Simulation summary

We ran PET-OMAD-S (machine-learned potential) on Cd4SnGe3As8 in I-4m2 and found that its ΔEf is -0.02 eV atom⁻¹.
When Nb2RhAl3 in P6_3/mmc is calculated with DFT (LDA), the ΔEf is -0.61 eV atom⁻¹.
We ran HSE06+D3(BJ) on AuGaTe2 in Ibam (remark: doubtful: it includes the strain energy of another functional's geometry) and found that its ΔEf is -0.24 eV atom⁻¹.
When Sc2Mn2PbSi in Imma is calculated with DFT-r2SCAN, the ΔEf is -0.43 eV atom⁻¹.
We ran DFT-HSE06 on SrZn2As2 in I4/mmm and found that its ΔEf is -0.72 eV atom⁻¹.
When K7RbPd4S4Se4 in P1 is calculated with MACE-MPA-0+D3(BJ) (machine-learned potential), the ΔEf is -0.97 eV atom⁻¹.
We ran DFT-r2SCAN on Ti2IrCo2PtAl2 in P-4m2 and found that its ΔEf is -0.90 eV atom⁻¹.
We ran DFT-r2SCAN on Pt2AgTe3 in P-3m1 and found that its ΔEf is -0.33 eV atom⁻¹.